Calculated properties

Calculations on the initial uptake of tetrakis(dimethylamido)hafnium after the inhibitor iodoethane (100 Pa; a full layer wherever it stays) on bare W(110) versus amorphous HfO2 with 6.7 OH per nm² (precursor at 10 Pa) with transition-state theory on r²SCAN+rVV10 (no better than guessing on published processes) (remark: this method missed its lab check on sticking probabilities; first steps on ideal surfaces, not a film's selectivity; one patch of a glass that a learned potential made; the limits are for a further step that takes 1 s or no time; this approach missed its lab check on selectivity; uptake on HfO2 may be too high; uptake on W(110) may be too high) yield a lower limit of log10 of the uptake rate on W(110) over that on HfO2 (150 °C) of -15.5, a lower limit of log10 of the uptake rate on W(110) over that on HfO2 (250 °C) of -14.6, a lower limit of log10 of the uptake rate on W(110) over that on HfO2 (350 °C) of -13.9, a upper limit of log10 of the uptake rate on W(110) over that on HfO2 (150 °C) of -11.4, a upper limit of log10 of the uptake rate on W(110) over that on HfO2 (250 °C) of -11.3 and a upper limit of log10 of the uptake rate on W(110) over that on HfO2 (350 °C) of -11.2.